Computed values

| formula | symmetry | method | result |
|---|---|---|---|
| Ca3Pt3Ga | Cmcm | r²SCAN | states at the Fermi level per eV per atom of its element (Ca 3d) 0.25; states at the Fermi level per eV per atom of its element (Pt 5d) 0.20; states at the Fermi level per eV per atom of its element (Ga 4s) 0.086; states at the Fermi level per eV per atom of its element (Ga 4p) 0.53 |
| WCrB2 | Amm2 | r²SCAN | states at the Fermi level 0.52 per eV per atom |
| Zr3Pd4P3 | Pnma | r²SCAN | bulk modulus 178 GPa |
| Ba2PdBi6 | P-3m1 | r2SCAN+rVV10 | states at Fermi level with spin-orbit coupling 0.69 per eV per atom |